Calculated properties

| Compound | Space group | Case | Theory | Remark | Result |
|---|---|---|---|---|---|
| intermetallic Ni$_{2}$CuAl$_{2}$ (11$\bar{2}$0) surface | P3m1 | 7.9 Å thick | DFT (r2SCAN) | - | density of states N(E) averaged over approximately E$_{F}$ ± 0.2 eV 0.522 states/eV per atom |
| TlCoCl$_{3}$ (thallium cobalt trichloride) | P6$_{3}$/mmc | (10$\bar{1}$0) surface, 5.9 Å thick | DFT-PBEsol | - | magnetic moment per atom 0.6 μB/atom |
| intermetallic Mg$_{4}$CuZn (1 0 0) surface | I422 | 13.1 Å thick | mBEEF | - | density of states N(E) averaged over approximately E$_{F}$ ± 0.2 eV 0.400 states/eV per atom |
| La2Sn2O7 | Fd-3m | Ge substituting for O (next to 2 Sn), 1 in 28 | DFT (LDA) | doubtful: it includes the strain energy of another functional's geometry | energy of substitution 9.1 eV |